| crystal | space group | functional | remark | average electron effective mass [m0] |
|---|---|---|---|---|
| Sr₂PdO₄ | Cmmm | r2SCAN meta-GGA | - | 1.87 |
| ordered Cs₀.₅K₀.₅GeF₃ | Pm | r2SCAN meta-GGA | doubtful: two programs disagree under PBEsol | 2.95 |
| KInS₂ | I4̄m2 | r2SCAN meta-GGA | - | 0.27 |
| ScAsSe₃ | P2₁/m | GLLB-SC | doubtful | 0.21 |
| CaMgSe₂ | R3m | TASK | - | 0.73 |
| LiCuGa₂Se₃S | P1 | r2SCAN meta-GGA | - | 0.18 |
| BaMgSe₂ | Cmcm | GGA-PBEsol | - | 0.44 |
| Zn₂AsN₃ | Cmc2₁ | MS-PBEl | - | 0.16 |
| Rb₂GaF₅ | P4/mmm | PBEsol+D3(BJ) | - | 0.59 |
| ordered Ga₀.₂₅Al₀.₇₅Sb₀.₂₅As₀.₇₅ | Pmm2 | GGA-PBEsol | - | 0.13 |
| barium metatantalate | C2/m | GGA-PBEsol | - | 1.05 |
| Sr₇MgSi₄ | P4̄3m | PBEsol+D3(BJ) | doubtful: the gap is so narrow that the bands may be inverted | 0.18 |
| ordered AlP₀.₇₅As₀.₂₅ | I4̄2m | r2SCAN meta-GGA | - | 0.31 |
| CaSnO2S | P4mm | WC | - | 0.15 |
| Na₂CdSnTe₄ | I4̄ | HISS+SOC | - | 0.26 |
| Ca2MnI6 | P-31m | HLE17 | doubtful | 9.02 |